Computed values

- Bi4Se5 (P-3m1): r2SCAN meta-GGA volume 30.7 Å³/atom
- AuNbSbTe4 (Pnma): r²SCAN+rVV10 volume 28.3 Å³/atom
- Fe5CoP3 (Amm2): r2SCAN meta-GGA volume 10.9 Å³/atom
- ZrSn2Se6 (P-31m): r²SCAN+rVV10 volume 26.6 Å³/atom
- LiGdCl2 (P63/mmc): r2SCAN meta-GGA volume 20.1 Å³/atom
- BaMoO3 (Pn-3): r2SCAN meta-GGA volume 14.5 Å³/atom
- BaGa2MoS6 (P21): r2SCAN meta-GGA volume 25.4 Å³/atom
- CaRuSb2Te6 (Pmc21): r²SCAN+rVV10 volume 29.9 Å³/atom